Computed values

| formula | case | theory | remark | energy to release F to an interstitial site 5.7 Å into amorphous HfO2, Fermi level at the VBM of amorphous In3GaZn2O8 [eV] | fluorine binding energy with respect to interstitial F 5.7 Å into amorphous HfO2 (positive = bound), Fermi level in the middle of the amorphous In3GaZn2O8 band gap [eV] | E_B, positive when bound, relative to interstitial F 5.7 Å deep in amorphous HfO2, E_F = E_CBM of amorphous In3GaZn2O8 [eV] |
|---|---|---|---|---|---|---|
| F-decorated O vacancy near the interface of amorphous HfO2 on amorphous In3GaZn2O8 | 0.0 Å into the amorphous HfO2 from interface 2 | HSE06 | one site in one model; includes a wider rearrangement of the stack; a lower structure may be missing; not checked against measurements | -1.04 | 1.22 | 1.31 |